Compound; Case; Method; Remark; Log10 of the net rate per site in s⁻¹, ignoring competing reactions (150 °C); Log10 of the net rate per site in s⁻¹, ignoring competing reactions (250 °C); Log10 of the net rate per site in s⁻¹, ignoring competing reactions (350 °C); Log10 of the net rate per site in s⁻¹, ignoring competing reactions (450 °C)
dried amorphous SiO₂ surface exposing strained Si sites (free OH density 1.4 nm⁻²); reaction Si2H6 → SiH2(SiH3)* + H* (opening one of the surface's Si-O bonds), 1.45 nm² cell, gas at 10 Pa; transition-state theory on ωB97M-V//r2SCAN+rVV10; "r2SCAN+rVV10 missed its lab check on sticking probabilities; a lower, reacted state exists; one patch of a glass that a learned potential made; the product can fall back, so it assumes a further step that takes 1 s; the slab has a lower form"; -0.1; -0.2; -0.4; -1.4